{"formula": "α-cristobalite SiO2(101) with single silanols (one OH per surface Si) at 4.9 per nm²", "case": "reaction O-Cu(acac)* + H2 → O-CuH* + Hacac (co-reactant's ligand exchange; following O-H* + Cu(acac)2 → O-Cu(acac)* + Hacac; the grafted Cu is bonded to one O of the surface), surface supercell of 1.63 nm²", "xc": "RPBE//r2SCAN+rVV10", "remark": "not checked against measurements", "adsorption energy before reaction, E(adsorbed) − E(separated) [eV]": 0.24, "net reaction energy including product desorption, from separated reactants to separated products [eV]": 0.85, "energy change from separated reactants to products still adsorbed on the surface [eV]": 0.80, "desorption energy of the gas-phase product [eV]": 0.06}
{"formula": "Si(100)-(2×1):Cl with one Cl on each dimer atom", "case": "etch step (*Ge)2(*GeCl)SiCl + Cl(g) → (*Ge)(*GeCl)SiCl2 + *Ge• (Cl• breaking the Si-Ge back bond, from the Si side; Ge in place of three of the site's Si neighbours), cell area 1.18 nm²", "xc": "HSE06-D3(BJ)//r2SCAN+rVV10", "remark": "not checked against measurements; without the halogen atom's spin-orbit coupling", "E_ads of the reactant prior to reaction (more negative = stronger binding) [eV]": -0.22}